Calculated properties

gas-phase reaction WF5Cl → WF4Cl + F | a collision-limit estimate on PBE0-D3(BJ) (remark: not checked against measurements) | log10 of an upper bound on the high-pressure rate constant in s⁻¹ (200 °C) -30.8 | log10 of an upper bound on the high-pressure rate constant in s⁻¹ (300 °C) -22.3 | log10 of an upper bound on the high-pressure rate constant in s⁻¹ (400 °C) -16.3